DFT results

MgZr₃N₄(100) surface in I4/mmm, slab thickness = 6.8 Å / HSE06 hybrid DFT (remark: doubtful: it includes the strain energy of another functional's geometry) / surface energy 1.4 J/m²
La₃GeS₂(112̄0) surface in P3̄m1, slab thickness = 4.2 Å / PET-OMat-S (machine-learned potential) / surface energy 0.9 J/m²
Mn2Fe5 in P-1, (100) surface, 8.7 Å film / GGA-PBEsol / surface energy 3.2 J/m²
Mg₄Ir₂GeSi(112̄0) surface in P6̄m2, slab thickness = 6.3 Å / GGA-PBEsol / surface energy 1.4 J/m²
Pt₄Si(100) surface in P4/nmm, slab thickness = 7.9 Å / DFT-LDA (remark: doubtful: it includes the strain energy of another functional's geometry) / surface energy 2.1 J/m²
ScMn₂Ga₄(101) surface in I4/mmm, slab thickness = 4.0 Å / GGA-PBEsol / surface energy 1.6 J/m²
Rh₅Pt(110) surface in P4/mmm, slab thickness = 7.6 Å / PET-OMAD-S (machine-learned potential) / surface energy 2.5 J/m²
BaAgCrTe3 in P21/m, (010) surface, 8.5 Å film / r2SCAN meta-GGA (remark: doubtful: it includes the strain energy of another functional's geometry) / surface energy 0.5 J/m²
InGaNAs(010) surface in Cm, slab thickness = 5.5 Å / GGA-PBEsol / surface energy 0.5 J/m²
Ir₄Ni(101̄1) surface in R3̄m, slab thickness = 4.6 Å / r²SCAN+rVV10 / surface energy 3.3 J/m²
Ti₂Ta₂NbRu₅(110) surface in P4/mmm, slab thickness = 8.6 Å / HSE06 hybrid DFT (remark: doubtful: it includes the strain energy of another functional's geometry) / surface energy 2.7 J/m²
Sc₂ZnAl₂(100) surface in P4/mbm, slab thickness = 6.5 Å / PET-OMat-S (machine-learned potential) / surface energy 1.3 J/m²
Hf₃Ru₂Ir(101) surface in P4/mmm, slab thickness = 9.2 Å / r²SCAN+SOC (remark: doubtful: it includes the strain energy of another functional's geometry) / surface energy 2.6 J/m²
Pb4SnSe2Te3 in Imm2, (010) surface, 6.3 Å film / MACE-MPA-0 (machine-learned potential) / surface energy 0.1 J/m²
MgCdSSe(100) surface in Pmn2₁, slab thickness = 10.4 Å / PET-OMAD-S+D3(BJ) (machine-learned potential) / surface energy 0.6 J/m²
rubidium hexafluorobismuthate(112̄0) surface in R3̄, slab thickness = 11.7 Å / GGA-PBEsol / surface energy 0.1 J/m²
Ba4SrAu in P21/m, (010) surface, 16.7 Å film / BLYP+D3(BJ) (remark: doubtful: it includes the strain energy of another functional's geometry) / surface energy 0.6 J/m²
Pb₂Sn₄S₃Se₃(101̄0) surface in P3̄m1, slab thickness = 3.6 Å / r²SCAN+rVV10 / surface energy 0.5 J/m²
MgCdS₂(010) surface in Pmmn, slab thickness = 10.6 Å / HSE06 hybrid DFT / surface energy 0.4 J/m²
In₂Al₃N₅(100) surface in C2, slab thickness = 7.3 Å / r²SCAN+D3(BJ) / surface energy 3.0 J/m²
Au3GeSb in P-1, (010) surface, 12.4 Å film / vdW-DF2 (remark: doubtful: it includes the strain energy of another functional's geometry) / surface energy 0.2 J/m²
Co4ZnGa3 in P4/mmm, (110) surface, 10.0 Å film / GGA-PBEsol / surface energy 2.0 J/m²
InTeS₂(101̄0) surface in R3̄m, slab thickness = 10.9 Å / r2SCAN meta-GGA / surface energy 0.3 J/m²
V5GaAl2 in I4/mmm, (100) surface, 5.5 Å film / r2SCAN meta-GGA / surface energy 2.2 J/m²